Formula & Space group & Case & Theory & Result \\
\hline
NiSi$_{2}$ & - & {100}-microfaceted close-packed step (A step) on the (111) surface, C1 (fluorite), unreconstructed, vicinal plane: (112), terrace: 8.8 Å wide with a complete Si-Ni-Si top layer, step: one layer high and stoichiometric, edge: most stable in PBEsol at the centre of the chemical potential window, lowest coordination number: 5 (Si), site: Si with coordination number 8 within 2.80 Å & DFT (PBEsol) & outward displacement from the bulk position normal to the vicinal surface 0.17 Å; average bond length change relative to bulk 1.5 % \\
Ir & Fm-3m & (111) surface, 15.5 Å slab, relaxed in the 1×1 cell, cut between atomic planes 2.22 Å apart, for the outermost Ir atom & r2SCAN meta-GGA & outward displacement from the ideal bulk position -0.06 Å; displacement parallel to the surface from the ideal bulk site 0.00 Å; QTAIM atomic charge -0.07 e; d$_{min}$(Ir-Ir) 2.673 Å \\
rhombohedral Al$_{2}$O$_{3}$(11$\bar{2}$0) & No. 167 & corundum lattice, 16.6 Å slab model relaxed with 1×1 periodicity, cleavage through a 0.54 Å gap between atomic layers, outermost layer O on each side, O atom 0.25 Å deeper than the outermost atom & r2SCAN meta-GGA & outward displacement from the ideal bulk position -0.06 Å; displacement parallel to the surface from the ideal bulk site 0.05 Å; QTAIM atomic charge -1.64 e; minimum O-Al distance 1.797 Å \\
orthorhombic TiSi$_{2}$(010) & No. 70 & C54 structure, axes b < a < c, 16.7 Å slab, relaxed in the 1×1 cell, cut between atomic planes 1.20 Å apart, with Ti and Si outermost on both sides, for the Ti atom 2.32 Å below the outermost atom & r2SCAN meta-GGA & outward displacement from the ideal bulk position 0.03 Å; displacement parallel to the surface from the ideal bulk site 0.00 Å; QTAIM atomic charge 1.21 e; minimum Ti-Si distance 2.547 Å \\